According to r2SCAN+rVV10, WNb₃ (No. 166) (using the WMo₃ cell parameters) has a density of states within about 0.2 eV of the Fermi level of 0.945 states/eV per atom and a mean Fermi velocity of 6.470 10⁵ m/s.
Experiment gives Ni (Fm-3m) a shear modulus of 75 GPa (fcc), a Young's modulus of 199.5 GPa (soft) and a C11 of 244 GPa (single crystal, 298 K). According to GGA-PBEsol, Ni (Fm-3m) has a density of states within about 0.2 eV of the Fermi level of 1.631 states/eV per atom, a mean Fermi velocity of 2.919 10⁵ m/s, a spin polarisation near the Fermi level of -79.28 %, a shear modulus (Hill average) of 110.8 GPa, a Young's modulus (Hill average) of 286.6 GPa and an elastic constant C11 of 322.4 GPa.
According to GGA-PBEsol, PbGe₅C₂ (No. 156) (4 GPa) (remark: doubtful: the k-mesh, or the interpolation on it, may be too coarse) has a density of states within about 0.2 eV of the Fermi level of 0.232 states/eV per atom.
At the GGA-PBE level, PtNiGeSi (P21/m) (-1.5% biaxial strain in the (100) plane) shows a density of states within about 0.2 eV of the Fermi level of 0.330 states/eV per atom, an energy relative to the unstrained cell of 3.900 meV/atom and a mean in-plane stress, positive in tension of -2.834 GPa.
According to GGA-PBEsol, TiCoGe₂ (No. 31) has a density of states within about 0.2 eV of the Fermi level of 0.594 states/eV per atom.
At the GGA-PBEsol level, TiVCN (No. 156) (using the TiNbCN cell parameters) shows a density of states within about 0.2 eV of the Fermi level of 0.795 states/eV per atom, a mean Fermi velocity of 2.063 10⁵ m/s, a spin polarisation near the Fermi level of 15.92 %, a largest spin moment on one atom of 0.380 μB, a Drude plasma energy (mean over directions) of 3.291 eV and a Drude plasma energy (in the basal plane) of 3.578 eV.
At the PW91 level, gamma-Cu₃Sn (No. 225) shows a density of states within about 0.2 eV of the Fermi level of 0.211 states/eV per atom and a mean Fermi velocity of 12.44 10⁵ m/s.
At the GGA-PBEsol level, PtCu4 (Immm) shows a density of states within about 0.2 eV of the Fermi level of 0.365 states/eV per atom, a shear modulus (Hill average) of 60.27 GPa and a Young's modulus (Hill average) of 163.4 GPa.
At the r2SCAN+rVV10 level, WMoS₆ (No. 38) (remark: doubtful) shows a density of states within about 0.2 eV of the Fermi level of 0.332 states/eV per atom.
At the GGA-PBE level, SnPbGe₂ (No. 25) (-0.8% uniaxial deformation along [001]) shows a density of states within about 0.2 eV of the Fermi level of 0.196 states/eV per atom, an energy relative to the unstrained cell of 0.354 meV/atom and a uniaxial stress, positive in tension of -0.274 GPa.
At the GGA-PBEsol level, NbRuB (No. 189) shows a density of states within about 0.2 eV of the Fermi level of 0.635 states/eV per atom.
At the LDA level, HfVO₄ (No. 119) (initial space group Imm2) shows a density of states within about 0.2 eV of the Fermi level of 0.536 states/eV per atom, a spin polarisation near the Fermi level of 88.66 %, a largest spin moment on one atom of 0.871 μB and an energy relative to the I-4m2 structure of 0.06 meV/atom.
According to LDA, SnSiGe₂ (No. 156) (+1.5% uniaxial deformation along [112̄0]) has a density of states within about 0.2 eV of the Fermi level of 0.065 states/eV per atom, an energy relative to the unstrained cell of 1.593 meV/atom and a uniaxial stress, positive in tension of 1.540 GPa.
According to r²SCAN, HfTiVN₃ (No. 156) (ε_biax = +1.6% in the (112̄0) plane) (remark: doubtful) has a density of states within about 0.2 eV of the Fermi level of 0.499 states/eV per atom, an energy relative to the unstrained cell of 8.598 meV/atom and a mean in-plane stress, positive in tension of 8.513 GPa.
According to LDA (VWN), a two-dimensional (2D) nanosheet of TiSnS₂Se₂ (using the HfSnS₂Se₂ cell parameters) has a density of states within about 0.2 eV of the Fermi level of 0.241 states/eV per atom.
At the GGA-PBE level, MnCoPtNi (Pmmm) (remark: doubtful) shows a density of states within about 0.2 eV of the Fermi level of 1.231 states/eV per atom and a spin polarisation near the Fermi level of -8.46 %.